With harmonic transition-state theory on rev-vdW-DF2, we obtain for the reaction H₂O₂* → OOH* + H* on Rh(111) precovered with 1.3 hfac per nm² (1.57 nm² cell, hfac: hexafluoroacetylacetonate) (remark: this method missed its lab check on clean surfaces' barriers; any barrier to entering the layer is left out; only an estimate, as no saddle converged; may be too fast, as any rise to the separated fragments isn't counted; a reactant or product has no intact minimum) a log10 of the reactive sticking probability at 300 °C, assuming no blocking by the layer of -1.5.